Simulation summary

Formula, Case, Functional, Remark, Result
amorphous indium-gallium oxide (1:1 In:Ga), "Ga atom (bonded to 5 O; 3.91 Å from the defect) at an O vacancy holding one H (charge +1; as H on metal; the missing O was bonded to 3 In; nearest metals In at 2.0 Å, In at 2.2 Å, In at 2.5 Å, Ga at 3.4 Å and In at 3.4 Å)", DFT-r2SCAN, "not checked against measurements; a learned potential made the glass; without the cell's charged background, about 0.2 eV higher per unit of positive charge; with the core hole its sign may differ", initial-state ΔBE(Ga 1s) vs. the Ga mean in the defect-free film -0.24 eV; initial-state ΔBE(Ga 1s) vs. the same atom without the defect 0.07 eV
Ga2O3 in the amorphous state, "Ga atom (bonded to 4 O; 3.54 Å from the defect) at interstitial H (charge +1; as a hydroxyl; nearest metals Ga at 2.4 Å, Ga at 2.5 Å, Ga at 3.0 Å, Ga at 3.3 Å and Ga at 3.4 Å)", DFT-r2SCAN, "not checked against measurements; a learned potential made the glass; without the cell's charged background, about 0.2 eV higher per unit of positive charge; with the core hole its sign may differ", initial-state ΔBE(Ga 1s) vs. the Ga mean in the defect-free film 0.39 eV; initial-state ΔBE(Ga 1s) vs. the same atom without the defect 0.14 eV
amorphous indium-gallium oxide (3:1 In:Ga), "Ga atom (bonded to 6 O; to 5 O without the defect; 2.63 Å from the defect) at interstitial H (charge -1; as a hydroxyl; nearest metals In at 2.6 Å, Ga at 2.6 Å, In at 2.8 Å, In at 2.8 Å and In at 3.1 Å)", DFT-r2SCAN, "not checked against measurements; a learned potential made the glass; it may ionize in a larger cell; metals trap two of the electrons, and in HSE06 such forms are almost never as stable as charge +1; includes a lasting rearrangement of the glass; without the cell's charged background, about 0.2 eV higher per unit of positive charge; with the core hole its sign may differ", initial-state ΔBE(Ga 1s) vs. the Ga mean in the defect-free film -0.32 eV; initial-state ΔBE(Ga 1s) vs. the same atom without the defect -0.11 eV
InGaZnO4 in the amorphous state, "Ga atom (with a share of the trapped electrons; neighbours O at 1.88, 1.99, 2.09 and 2.11 Å; nearest metal Zn at 2.41 Å; 4.67 Å from the defect) at interstitial H (charge -1; as a hydroxyl; nearest metals Zn at 2.5 Å, Zn at 2.6 Å, In at 2.6 Å, In at 2.8 Å and Ga at 2.9 Å)", DFT-r2SCAN, "not checked against measurements; a learned potential made the glass; metals trap two of the electrons, and in HSE06 such forms are almost never as stable as charge +1; includes a lasting rearrangement of the glass; without the cell's charged background, about 0.2 eV higher per unit of positive charge; with the core hole its sign may differ", initial-state ΔBE(Ga 1s) vs. the Ga mean in the defect-free film -0.12 eV; initial-state ΔBE(Ga 1s) vs. the same atom without the defect -0.01 eV
non-crystalline In–Ga–Zn oxide with [In]:[Ga]:[Zn] = 2:1:2, "Ga atom (with a share of the trapped electrons; neighbours O at 1.85, 1.90 and 1.94 Å; nearest metal Ga at 2.54 Å; 1.61 Å from the defect) at an O vacancy (charge 0; the missing O was bonded to 1 In and 2 Ga; nearest metals Ga at 1.6 Å, Ga at 1.6 Å, In at 2.7 Å, Ga at 3.2 Å and Zn at 3.3 Å)", DFT-r2SCAN, not checked against measurements; a learned potential made the glass; with the core hole its sign may differ, initial-state ΔBE(Ga 1s) vs. the Ga mean in the defect-free film 0.11 eV; initial-state ΔBE(Ga 1s) vs. the same atom without the defect 0.14 eV
non-crystalline In–Ga–Zn oxide with [In]:[Ga]:[Zn] = 1:1:2, "Ga atom (bonded to 4 O; 2.95 Å from the defect) at an O vacancy holding two H (charge 0; as two H on metals; the missing O was bonded to 1 In, 1 Ga and 2 Zn; nearest metals In at 1.9 Å, Zn at 2.4 Å, Zn at 2.4 Å, Ga at 2.7 Å and Zn at 3.4 Å)", DFT-r2SCAN, not checked against measurements; a learned potential made the glass; includes a lasting rearrangement of the glass; with the core hole its sign may differ, initial-state ΔBE(Ga 1s) vs. the Ga mean in the defect-free film -0.34 eV; initial-state ΔBE(Ga 1s) vs. the same atom without the defect -0.03 eV
amorphous In-Ga-Zn oxide (In:Ga:Zn = 5:1:3), "Ga atom (bonded to 4 O; 2.95 Å from the defect) at interstitial H (charge -1; as a hydroxyl; nearest metals Zn at 2.5 Å, Zn at 2.6 Å, Zn at 2.6 Å, In at 2.9 Å and In at 2.9 Å)", DFT-r2SCAN, "not checked against measurements; a learned potential made the glass; metals trap two of the electrons, and in HSE06 such forms are almost never as stable as charge +1; includes a lasting rearrangement of the glass; without the cell's charged background, about 0.2 eV higher per unit of positive charge; with the core hole its sign may differ", initial-state ΔBE(Ga 1s) vs. the Ga mean in the defect-free film -0.04 eV; initial-state ΔBE(Ga 1s) vs. the same atom without the defect 0.02 eV
amorphous In-Ga oxide (In:Ga = 1:5), "Ga atom (bonded to 4 O; to 5 O without the defect; 2.30 Å from the defect) at an O vacancy holding one H (charge +1; as H on metal; the missing O was bonded to 3 Ga; nearest metals Ga at 1.9 Å, Ga at 2.1 Å, Ga at 2.3 Å, In at 3.0 Å and Ga at 3.4 Å)", DFT-r2SCAN, "not checked against measurements; a learned potential made the glass; without the cell's charged background, about 0.2 eV higher per unit of positive charge; with the core hole its sign may differ", initial-state ΔBE(Ga 1s) vs. the Ga mean in the defect-free film 1.00 eV; initial-state ΔBE(Ga 1s) vs. the same atom without the defect 0.53 eV
non-crystalline In–Ga–Zn oxide with [In]:[Ga]:[Zn] = 1:3:2, "Ga atom (neighbours O at 1.89, 1.90, 1.98 and 2.08 Å; H at 1.83 Å; nearest metal Zn at 2.87 Å; 1.76 Å from the defect) at an O vacancy holding one H (charge -1; as H on metal; the missing O was bonded to 2 In and 1 Ga; nearest metals Ga at 1.8 Å, In at 1.8 Å, In at 2.0 Å, Ga at 3.2 Å and Ga at 3.2 Å)", DFT-r2SCAN, "not checked against measurements; a learned potential made the glass; it may ionize in a larger cell; metals trap two of the electrons, and in HSE06 such forms are almost never as stable as charge +1; without the cell's charged background, about 0.2 eV higher per unit of positive charge; with the core hole its sign may differ", initial-state ΔBE(Ga 1s) vs. the Ga mean in the defect-free film 0.50 eV; initial-state ΔBE(Ga 1s) vs. the same atom without the defect 0.29 eV
amorphous indium-gallium oxide (1:2 In:Ga), "Ga atom (bonded to 4 O; 3.58 Å from the defect) at an O vacancy (charge +2; the missing O was bonded to 2 In and 2 Ga; nearest metals In at 2.1 Å, Ga at 2.4 Å, Ga at 2.5 Å, In at 2.5 Å and Ga at 3.6 Å)", DFT-r2SCAN, "not checked against measurements; a learned potential made the glass; without the cell's charged background, about 0.2 eV higher per unit of positive charge; with the core hole its sign may differ", initial-state ΔBE(Ga 1s) vs. the Ga mean in the defect-free film 0.23 eV; initial-state ΔBE(Ga 1s) vs. the same atom without the defect 0.15 eV
amorphous In-Ga-Zn oxide (In:Ga:Zn = 1:2:1), "Ga atom (bonded to 4 O; 3.02 Å from the defect) at interstitial H (charge +1; as a hydroxyl; nearest metals In at 2.5 Å, Ga at 2.5 Å, In at 2.6 Å, Ga at 3.0 Å and Ga at 3.0 Å)", DFT-r2SCAN, "not checked against measurements; a learned potential made the glass; includes a lasting rearrangement of the glass; without the cell's charged background, about 0.2 eV higher per unit of positive charge; with the core hole its sign may differ", initial-state ΔBE(Ga 1s) vs. the Ga mean in the defect-free film 0.49 eV; initial-state ΔBE(Ga 1s) vs. the same atom without the defect 0.11 eV
amorphous In-Ga-Zn oxide (In:Ga:Zn = 4:2:3), "Ga atom (bonded to 4 O; 2.64 Å from the defect) at interstitial H (charge -1; as a hydroxyl; nearest metals Ga at 2.3 Å, Zn at 2.5 Å, Zn at 2.5 Å, Zn at 2.5 Å and Ga at 2.6 Å)", DFT-r2SCAN, "not checked against measurements; a learned potential made the glass; it may ionize in a larger cell; metals trap two of the electrons, and in HSE06 such forms are almost never as stable as charge +1; without the cell's charged background, about 0.2 eV higher per unit of positive charge; with the core hole its sign may differ", initial-state ΔBE(Ga 1s) vs. the Ga mean in the defect-free film 0.04 eV; initial-state ΔBE(Ga 1s) vs. the same atom without the defect -0.01 eV
amorphous gallium-zinc oxide (1:2 Ga:Zn), "Ga atom (bonded to 4 O; 3.03 Å from the defect) at an O vacancy (charge +2; the missing O was bonded to 4 Zn; nearest metals Zn at 2.1 Å, Zn at 2.4 Å, Zn at 2.5 Å, Zn at 2.9 Å and Ga at 3.0 Å)", DFT-r2SCAN, "not checked against measurements; a learned potential made the glass; includes a lasting rearrangement of the glass; without the cell's charged background, about 0.2 eV higher per unit of positive charge; with the core hole its sign may differ", initial-state ΔBE(Ga 1s) vs. the Ga mean in the defect-free film -0.24 eV; initial-state ΔBE(Ga 1s) vs. the same atom without the defect 0.11 eV
amorphous gallium-zinc oxide (2:1 Ga:Zn), "Ga atom (bonded to 5 O; 2.71 Å from the defect) at interstitial H (charge +1; as a hydroxyl; nearest metals Ga at 2.4 Å, Zn at 2.5 Å, Ga at 2.7 Å, Ga at 2.8 Å and Zn at 2.8 Å)", DFT-r2SCAN, "not checked against measurements; a learned potential made the glass; without the cell's charged background, about 0.2 eV higher per unit of positive charge; with the core hole its sign may differ", initial-state ΔBE(Ga 1s) vs. the Ga mean in the defect-free film 0.23 eV; initial-state ΔBE(Ga 1s) vs. the same atom without the defect 0.28 eV
amorphous In-Ga-Zn oxide (In:Ga:Zn = 2:2:1), "Ga atom (bonded to 4 O; 3.46 Å from the defect) at interstitial H (charge +1; as a hydroxyl; nearest metals Zn at 2.4 Å, In at 2.4 Å, Zn at 2.6 Å, Ga at 2.7 Å and Zn at 2.9 Å)", DFT-r2SCAN, "not checked against measurements; a learned potential made the glass; without the cell's charged background, about 0.2 eV higher per unit of positive charge; with the core hole its sign may differ", initial-state ΔBE(Ga 1s) vs. the Ga mean in the defect-free film 0.52 eV; initial-state ΔBE(Ga 1s) vs. the same atom without the defect 0.15 eV
non-crystalline In–Ga–Zn oxide with [In]:[Ga]:[Zn] = 3:1:2, "Ga atom (bonded to 4 O; 2.68 Å from the defect) at an O vacancy holding two H (charge +2; as one H on metal and a hydroxyl; the missing O was bonded to 4 In; nearest metals In at 2.0 Å, In at 2.2 Å, In at 2.3 Å, In at 2.5 Å and Ga at 3.5 Å)", DFT-r2SCAN, "not checked against measurements; a learned potential made the glass; includes a lasting rearrangement of the glass; without the cell's charged background, about 0.2 eV higher per unit of positive charge; with the core hole its sign may differ", initial-state ΔBE(Ga 1s) vs. the Ga mean in the defect-free film 0.15 eV; initial-state ΔBE(Ga 1s) vs. the same atom without the defect -0.10 eV
non-crystalline In–Ga–Zn oxide with [In]:[Ga]:[Zn] = 2:1:1, "Ga atom (neighbours O at 1.82, 1.83, 1.84 and 1.89 Å; nearest metal Zn at 3.01 Å), quenched sample no. 3, free of defects", DFT-r2SCAN, not checked against measurements; a learned potential made the glass, initial-state ΔBE(Ga 1s) vs. the Ga mean in the defect-free film -0.24 eV
non-crystalline In–Ga–Zn oxide with [In]:[Ga]:[Zn] = 1:1:4, "Ga atom (neighbours O at 1.80, 1.82 and 1.84 Å; H at 1.71 Å; nearest metal Zn at 2.89 Å; 1.71 Å from the defect) at an O vacancy holding one H (charge +1; as H on metal; the missing O was bonded to 1 Ga and 2 Zn; nearest metals Zn at 1.9 Å, Ga at 1.9 Å, Zn at 2.3 Å, Zn at 3.5 Å and In at 3.6 Å)", DFT-r2SCAN, "not checked against measurements; a learned potential made the glass; without the cell's charged background, about 0.2 eV higher per unit of positive charge; with the core hole its sign may differ", initial-state ΔBE(Ga 1s) vs. the Ga mean in the defect-free film 0.24 eV; initial-state ΔBE(Ga 1s) vs. the same atom without the defect 0.77 eV